At the DFT-HSE06 level, N_O in a-InGaZnO4 (mean over 3 sites with 1 In + 2 Ga + 1 Zn around the replaced O) (remark: a learned potential made the glass; not checked against measurements, and a related check on crystals missed; a single hole may be bound too weakly) shows a (+1/0) level's depth below the conduction band minimum of 0.75 eV, a (0/−1) level's depth below the conduction band minimum of 1.09 eV, a (+1/0) level relative to the valence band maximum of 1.73 eV and a (0/−1) level relative to the valence band maximum of 1.38 eV. At the DFT-r2SCAN level, an interstitial O2 molecule in amorphous In-Ga oxide (In:Ga = 3:1) (at a site beside a void where it rests at charge 0 as a triplet O2 molecule, with O bonded to no metal, and O bonded to In at 2.49 Å) (remark: a learned potential made the glass; not checked against measurements, and a related check on crystals missed; one site in one model; in a larger cell the conduction band may take its electrons) shows a (0/−1) level's depth below the conduction band minimum of 0.05 eV and a (−1/−2) level's depth below the conduction band minimum of -0.19 eV. According to DD-PBE0, an O2 molecule at an interstitial site in amorphous InGaZnO with an In:Ga:Zn ratio of 1:2:1 (at a site beside a void where it rests at charge 0 as a triplet O2 molecule, with O bonded to no metal, and O bonded to no metal) (remark: a learned potential made the glass; not checked against measurements, and a related check on crystals missed; one site in one model; includes a lasting rearrangement of the glass) has a (0/−2) level's depth below the conduction band minimum of 1.30 eV and a (−1/−2) level's depth below the conduction band minimum of 1.39 eV. At the DD-PBE0 level, N_O in amorphous In-Ga-Zn-O (In:Ga:Zn = 2:3:1) (at an O site originally bonded to Ga at 1.87 Å, In at 2.12 Å, In at 2.14 Å) (remark: a learned potential made the glass; not checked against measurements, and a related check on crystals missed; a single hole may be bound too weakly; one site in one model) shows a (+1/0) level's depth below the conduction band minimum of 1.10 eV, a (0/−1) level's depth below the conduction band minimum of 1.18 eV, a (+1/0) level relative to the valence band maximum of 2.58 eV and a (0/−1) level relative to the valence band maximum of 2.50 eV. At the DFT-r2SCAN level, an interstitial O2 molecule in amorphous In-Zn oxide (In:Zn = 2:1) (at a site beside a void where it rests at charge 0 as a triplet O2 molecule, with O bonded to Zn at 2.20 Å, and O bonded to Zn at 2.22 Å) (remark: a learned potential made the glass; not checked against measurements, and a related check on crystals missed; one site in one model; includes a lasting rearrangement of the glass) shows a (0/−1) level's depth below the conduction band minimum of 0.51 eV and a (−1/−2) level's depth below the conduction band minimum of 0.43 eV. At the dielectric-dependent range-separated hybrid r2SCAN level, Mg adatom on free-standing monolayer h-BN (remark: the conduction band edge is a weakly bound state; such values missed their lab check) shows a (+1/0) level's depth below the conduction band minimum of 5.19 eV. According to DD-PBE0, the N_O defect in a-In-Zn-O (In/Zn = 1/5) (at an O site originally bonded to Zn at 1.93 Å, Zn at 1.99 Å, Zn at 2.04 Å, Zn at 2.07 Å) (remark: a learned potential made the glass; not checked against measurements, and a related check on crystals missed; one site in one model) has a (+1/−1) level's depth below the conduction band minimum of 0.56 eV and a (+1/−1) level relative to the valence band maximum of 2.11 eV. According to DFT-HSE06, the N_O defect in a-In-Ga-O (In/Ga = 2/1) (at an O site originally bonded to In at 2.14 Å, In at 2.16 Å, In at 2.20 Å, In at 2.38 Å) (remark: a learned potential made the glass; not checked against measurements, and a related check on crystals missed; the RPA puts such levels lower in energy; one site in one model) has a (+1/−1) level's depth below the conduction band minimum of 0.62 eV. At the DFT-r2SCAN level, F on O's site in amorphous Ga-Zn oxide (Ga:Zn = 2:1) (at an O site originally bonded to Ga at 1.84 Å, Ga at 1.86 Å, Ga at 1.87 Å) (remark: a learned potential made the glass; not checked against measurements; one site in one model; the ion has left its site, so it's more like an interstitial near a neutral vacancy) shows a (+1/−1) level's depth below the conduction band minimum of -0.33 eV. At the HISS level, Cl_O in amorphous In-Ga-Zn-O (In:Ga:Zn = 3:1:1) (mean over sites) (remark: a learned potential made the glass; not checked against measurements; some sites trap no further electrons; some of its traps are shallow in r2SCAN, and may ionise in a larger cell) shows a (+1/−1) level's depth below the conduction band minimum of -0.82 eV. At the HISS level, O_i in a-In-Ga-O (In:Ga = 1:2) (at a site where it rests at charge 0 as a peroxide ion, with O bonded to Ga at 1.83 Å, In at 2.26 Å, and O bonded to In at 2.14 Å, In at 2.45 Å) (remark: a learned potential made the glass; not checked against measurements, and a related check on crystals missed; one site in one model; includes a lasting rearrangement of the glass) shows a (0/−2) level's depth below the conduction band minimum of 1.53 eV and a (0/−2) level relative to the valence band maximum of 2.26 eV. According to HSE06 (relaxed in HSE06), the Cl_O defect in a-Ga-Zn-O (Ga/Zn = 1/5) (at an O site originally bonded to Zn at 1.96 Å, Zn at 2.00 Å, Zn at 2.02 Å, Zn at 2.03 Å) (remark: a learned potential made the glass; not checked against measurements; one site in one model; the ion has left its site, so it's more like an interstitial near a neutral vacancy) has a (+1/−1) level's depth below the conduction band minimum of -0.97 eV.